Calculated properties

The initial uptake of MoCl5 after the inhibitor isopropanol (100 Pa; a full layer wherever it stays) on bare W(110) vs. amorphous Si₃N₄ (4.3 nm⁻² NH₂, 4.3 nm⁻² NH) (under 10 Pa of precursor) was studied in transition-state theory on optB88-vdW//r2SCAN+rVV10 (no better than guessing on published processes) (remark: r2SCAN+rVV10 missed its lab check on sticking probabilities; first steps on ideal surfaces, not a film's selectivity; one patch of a glass that a learned potential made; the slab has a lower form; this approach missed its lab check on selectivity; uptake on Si3N4 is rough; uptake on W(110) is rough), where its log10[uptake rate on W(110) / uptake rate on Si₃N₄] at 250 °C equals 0.0, its log10[uptake rate on W(110) / uptake rate on Si₃N₄] at 400 °C equals 0.0 and its log10[uptake rate on W(110) / uptake rate on Si₃N₄] at 550 °C equals 0.4.